Computed values

trigonal Zn3Hg5Se4Te4 (P3m1, trigonal), ordered Cm structure with 50% unlike-atom pairs by GGA-PBEsol (remark: without LO-TO splitting) → maximum zone-center phonon frequency (no LO-TO splitting) 206 cm^-1
Rb2AgCl (Cmcm) by LDA → E_f -1.04 eV/atom
rhombohedral AgCu3Al3 (R3m, rhombohedral) by HSE → electronic density of states near the Fermi level (within about 0.2 eV) 0.256 states/eV per atom
hexagonal HfRuGe (P-6m2, hexagonal) by MS-B86bl → atomic volume 16.4 Å3/atom